DFT results

When an O atom (bonded to 2 In, 1 Ga and 1 Zn; 2.73 Å from the defect) at an O vacancy (charge 0; the missing O was bonded to 1 In and 2 Ga; nearest metals In at 1.5 Å, Ga at 1.6 Å, Ga at 2.4 Å, Zn at 2.7 Å and In at 3.4 Å) in a-InGaZnO (In:Ga:Zn = 3:1:1) is calculated with LAK on r2SCAN geometries (remark: such values missed their lab check; a learned potential made the glass), the ¹⁷O quadrupole coupling constant (C_Q) is -1.93 MHz.
When an O atom (bonded to 4 In; 3.63 Å from the defect) at an O vacancy with one H 3.8 Å away (charge -1; as H on metal; the missing O was bonded to 3 In and 1 Zn; the metals nearest to the vacant site are Zn at 1.8 Å, In at 1.8 Å, In at 2.2 Å, Zn at 2.9 Å and In at 3.2 Å) in a-In-Zn-O (cation ratio In:Zn = 2:1) is calculated with LAK on r2SCAN geometries (remark: such values missed their lab check; a learned potential made the glass; it may ionize in a larger cell; metals trap two of the electrons, and in HSE06 such forms are almost never as stable as charge +1), the ¹⁷O quadrupole coupling constant (C_Q) is -1.42 MHz.
We ran PBE0-D3(BJ)/SMD//B3LYP-D4 on the aqueous cleavage of the B-O bond of B(OH)2-OSi(OH)3 (a cluster model of borosilicate glass) by HF2⁻ with NH4⁺ (3 further explicit waters, etchant at 1 mol/L, its parts already together, associative path) (remark: this method missed its lab check) and found that its Gibbs free energy of the first intermediate (adduct) relative to the separated reactants at 25 °C is 8.6 kJ/mol.
We ran RPBE//r2SCAN+rVV10 on the reaction Ca* + Ga(CH3)3(g) → [1 Ga in Ca's place, with 1 CH3 adsorbed]* + Ca(CH3)2(g) at a top Ca atom (originally bonded to 5 O) on clean CaO(100) surface (1.37 nm² cell) (remark: not checked against measurements) and found that its calculated reaction energy of the conversion reaction is 4.22 eV.
When the formation of neutral [Sc(C6H5O7)(H2O)4] and H⁺ from the [Sc(C6H6O7)(H2O)4]⁺ cation in water (ligand, in any protonation state: citrate) is calculated with r2SCAN-D4/SMD//B3LYP-D4 with no outer waters and a literature proton hydration energy (remark: the same calculation in ωB97M-V/SMD missed its lab check; the method's mean absolute error on like measurements is 4.0 log units), the −log₁₀ K_a (T = 25 °C) is 0.4.
When a defect pair of a germanium monovacancy and hafnium replacing germanium (V_Ge–Hf_Ge) in alpha-quartz germanium oxide (P3121, trigonal) (charge 0) is calculated with DFT (r2SCAN), the Bader partial charge q on one oxygen atom lying 4.4 Å from the defect center is -1.26 e and the Bader partial charge q on one germanium atom lying 5.1 Å from the defect center is 2.49 e.
We ran DFT (r2SCAN) on He bound to the C vacancy in tungsten monocarbide (P-6m2, hexagonal) (He next to 4 W and 1 C) (remark: not checked against measurements) and found that its binding energy of interstitial helium to the vacancy excluding ZPE (positive for attraction) is 1.39 eV and its interstitial He–vacancy binding energy including zero-point energy (positive = attractive) is 1.43 eV.
When η2-CuAl(001) (Al/Cu-terminated, axes b < c < a) with an adlayer of P atoms (1.23 nm² cell) is calculated with rev-vdW-DF2 (remark: not checked against measurements; the surface itself rearranges), the mean formation energy per adsorbate at 6.5 per nm², against PH3(g) and H2(g) is -0.87 eV.
We ran RPBE on rescaled rev-vdW-DF2 geometries on the NiSi(010) slab with one Ir atom substituted at the Ni site 5.0 Å below its Ni/Si-terminated surface (axes b < a < c) (remark: the same calculation in rev-vdW-DF2 missed its lab check on pure metals) and found that its incorporation energy of Ir in place of Ni with respect to crystalline Ir and ferromagnetic crystalline Ni is -0.41 eV.
When boron hopping between interstitial positions in pentatitanium trisilicide (P63/mcm, hexagonal) is calculated with DFT (r2SCAN) (remark: not checked against measurements), the classical energy barrier to three-dimensional migration (no ZPE) is 3.30 eV and the 3D migration energy barrier E_m with zero-point correction is 3.26 eV.
We ran RPBE on Co at the Σ9 (221)[1-10] symmetric tilt grain boundary in fcc Ir (one solute atom per 0.89 nm²) (remark: only its sign in r2SCAN was checked against measurements) and found that its Rice-Wang change in work of separation per solute atom, solute at its most stable site on either fracture surface (negative if embrittling) is -0.19 eV.
We ran HSE06 on r2SCAN geometries on an O atom (of a hydroxyl; neighbours Ga at 1.94 Å (which has 5 O), In at 2.26 Å (4 O), In at 2.50 Å (6 O); H at 0.983 Å; 0.98 Å from the defect) at interstitial H (charge -1; as a hydroxyl; nearest metals Ga at 2.5 Å, In at 2.7 Å, In at 2.8 Å, In at 3.0 Å and In at 3.1 Å) in a-In-Ga-O (cation ratio In:Ga = 2:1) (remark: such values missed their lab check; a learned potential made the glass; it may ionize in a larger cell; metals trap two of the electrons, and in HSE06 such forms are almost never as stable as charge +1; includes a lasting rearrangement of the glass) and found that its ¹⁷O quadrupole coupling constant (C_Q) is -5.85 MHz and its quadrupole asymmetry parameter η is 0.34.
When an interstitial sodium atom (Na_i) in sphalerite (zinc(II) sulfide) (in the lowest form on its migration path) is calculated with DFT (r2SCAN) (remark: not checked against measurements), the relaxation volume for q = +1, E_F at the VBM is 16.6 Å^3 and the Ω_rel for q = +1 with E_F at the conduction-band minimum is 25.9 Å^3.
We ran rev-vdW-DF2 on CH3CH2O* on C6H6-precovered Mo(110), 1.7 C6H6 nm⁻² (1.75 nm² cell) and found that its smallest bond length between O of the adsorbate and Mo of the surface is 2.14 Å, its C–H bond length in the adsorbate is 1.10 Å, its d(C–C) in the adsorbate is 1.51 Å and its C–O bond length in the adsorbate is 1.45 Å.
We ran rev-vdW-DF2 on the band of the antisymmetric C-H stretch of CH3 bonded to N (the higher in wavenumber of 2 such; 2 modes per cell) at the reacting site after the step O-Mo(NMe2)3* → O-MoH(NMe2)2* + MeN=CH2 (earlier: Mo(NMe2)4 binds at O-H and loses NMe2 as HNMe2) on (101) surface of α-cristobalite SiO2 with 4.9 Q³ silanols/nm² (1.6 nm² cell) (remark: not checked against measurements; the product may have lower forms) and found that its out-of-plane IR intensity per cell is 1.7 km/mol.
When aniline adsorbed on bare InAs(110) (coverage 0.64 per nm², intact) is calculated with ωB97M-V//r2SCAN+rVV10 (remark: the same calculation in r2SCAN+rVV10 missed its lab check), the adsorption energy (negative if bound) is -1.34 eV.
When an interstitial molybdenum atom (Mo_i) in 4H-carborundum (4H polytype, charge +1, spin 1/2, about C3v symmetry, nucleus: Si with 4 C at 1.88 to 1.89 Å, 3.67 Å from the atom with the most spin, mean of 3 alike) is calculated with r2SCAN on HSE06 geometries (remark: the isotropic part lacks core polarization), the isotropic part of the ²⁹Si hyperfine tensor is -11.0 MHz and the ²⁹Si anisotropic HFCC A_aniso (A∥ = A_iso + 2A_aniso) is -1.22 MHz.
When V adatom on a free-standing h-BN monolayer with a 21.8° 5-7 grain boundary with N-N bonds is calculated with r2SCAN+rVV10 (remark: this method missed its lab check), the binding strength at the deepest site, measured from the isolated atom (positive if bound) is 2.79 eV, the transition-state energy relative to the isolated atom, for passage through the sheet is 0.01 eV, the ΔE at the most stable site vs. bulk V is 2.12 eV, the ΔE_TS for passing through the sheet (ref. bulk V) is 4.92 eV, the energy relative to an adatom on the pristine sheet at its deepest site is -2.13 eV and the energy difference between the penetration transition state and an adatom on the pristine sheet, positive if the transition state is higher is 0.68 eV.
When Cl diffusion along the coincidence interface of Cu(111) with two sheets of graphene (matched at 12:13 surface cells, rotated by 16.1°, graphene strained by -1.5% and -1.5%) is calculated with rev-vdW-DF2 (remark: the same calculation in r2SCAN missed its lab check; an idealized interface), the total activation energy for diffusion along [-101] is 0.57 eV, the total activation energy for diffusion along [1-21] is 0.57 eV, the activation energy in the easiest direction minus the bulk value is -0.81 eV and the minimum Q_gb plus segregation energy, relative to lattice diffusion is -2.88 eV.
We ran DFT (r2SCAN) on a defect pair of aluminum replacing lanthanum and aluminum replacing lanthanum (Al_La–Al_La) in hexagonal lanthanum(III) oxide (P-3m1, trigonal) (charge 0) (remark: such values missed their lab check, which had only other elements) and found that its initial-state La 3d BE shift vs. the perfect crystal (avg. of 4 atoms, 3.4 Å from defect center) is 0.14 eV.
We ran harmonic transition-state theory on optB88-vdW//rev-vdW-DF2 on Al(CH3)3F* → Al(CH3)3* + F* on Al/Ru-terminated RuAl(110) (remark: the same calculation in rev-vdW-DF2 missed its lab check on barriers; only an estimate, as no saddle converged) and found that its log₁₀(k_−1/s⁻¹), reverse step, per site with θ = 1 for each reacting adsorbate, T = 300 °C is 9.6.
We ran r2SCAN-D4/SMD//B3LYP-D4 on the cleavage of the Hf–O bond by aqueous F⁻ in the Hf(OH)3-OHf(OH)3 cluster model of HfO2 (4 further explicit waters, etchant at 1 mol/L, a path on which the metal first binds the new group) (remark: this method missed its lab check; the change with temperature is unreliable; the metal has fewer neighbors than in many solids, so may react far more easily than its film; the metal may hold too few waters; ωB97M-V's barriers on metals are below measured ones; forms with a further bridge, which can be much lower, were left out) and found that its log10 of the Eyring rate constant per bond (s⁻¹) at 80 °C and 1 M etchant is 5.1.
We ran r2SCAN+rVV10 on pyridine adsorbed on amorphous Si3N4 with 4.3 F and 4.3 NH per nm² (coverage 0.86 per nm², intact) (remark: one small patch, and a learned potential made the glass; the surface is metastable, as it has a lower form) and found that its E_def(surface) is 0.55 eV, its adsorbate deformation energy is 0.03 eV, its interaction energy between the distorted adsorbate and distorted surface is -1.55 eV and its nonlocal correlation contribution to the adsorption energy (dispersion) is -0.32 eV.
When the band of the antisymmetric Si-C stretch of CH3 bonded to Si (mixed with the rock of CH3 bonded to Si; one mode per cell) at the reacting site after the step SiMe3(NMe2) → SiMe3* + NMe2* on bare InP(110) (1.5 nm² cell) is calculated with DFT (PBEsol) (remark: the product may have lower forms), the ⟨d⟩ of the stretching bonds is 1.875 Å.